Simulation summary

- (11-20) MnS<sub>2</sub>Zn surface (P3m1), 3.8 Å film: HSE06 (remark: not the ground state) VBM depth below vacuum 6.32 eV
- (010) BaCClNS surface (P2<sub>1</sub>/m), 7.0 Å film: PBEsol+D3 VBM depth below vacuum 5.44 eV
- GeI<sub>8</sub>Pb<sub>3</sub>, sheet: PBE VBM depth below vacuum 6.27 eV
- SnGeN2 (Ima2), (010) surface, 7.7 Å film: SCAN VBM depth below vacuum 4.86 eV
- BiSbSe<sub>3</sub> (R3m), sheet, 2 layers: LDA VBM depth below vacuum 5.55 eV
- anatase-type SnO2 (I41/amd), (100) surface, 4.0 Å film: HSE06@PBE VBM depth below vacuum 8.69 eV; vs expt.: SnO2 (P42/mnm): ionisation energy 8.6 eV
- (010) CCa<sub>4</sub>I<sub>2</sub>Te surface (C2/m), 4.2 Å film: PBE VBM depth below vacuum 3.30 eV
- (001) monoclinic InNbO<sub>4</sub> surface, 5.1 Å film: r2SCAN VBM depth below vacuum 7.20 eV
- (11-20) BInPSb surface (P3m1), 3.9 Å film: PBE0@PBE VBM depth below vacuum 5.81 eV
- (010) Cd<sub>2</sub>Se<sub>3</sub>TeZn<sub>2</sub> surface (Cm), 4.2 Å film: r2SCAN VBM depth below vacuum 6.05 eV
- InGa2SbAs2 (P3m1), (11-20) surface, 8.6 Å film: PBE+D3 VBM depth below vacuum 4.84 eV
- (110) B3 AlAs surface, 18.2 Å film: PBE VBM depth below vacuum 5.31 eV; vs expt.: AlAs (F-43m): ionisation energy 6 eV